HSE06 run on PtY₂(001) slab in Pnma, 8.7 Å thick layer finished: calculated bandgap energy = 0.00 eV
optB88-vdW run on AlSr₂GeAs(010) slab in P2₁/m, 12.8 Å thick layer finished: calculated bandgap energy = 0.22 eV
PBEsol run on Cu₁₀Au₅Ag in Immm finished: calculated bandgap energy = 0.00 eV
LDA run on Sn₃InIr₂Ca₂(010) slab in Cm, 4.3 Å thick layer finished: calculated bandgap energy = 0.00 eV
HSE06 run on Co₄Ir₄Nb₃Ti in Imm2 finished: calculated bandgap energy = 0.00 eV
HSE06 run on Ba5AuAg4 in P4/mmm, (110) surface, 8.5 Å film finished: calculated bandgap energy = 0.00 eV
HSE06 run on Zn₄Ag(001) slab in C2/m, 16.5 Å thick layer finished: calculated bandgap energy = 0.00 eV
r²SCAN run on GdPt2In, (10-10) film, about 8 Å thick, with La for the outermost Gd finished: calculated bandgap energy = 0.00 eV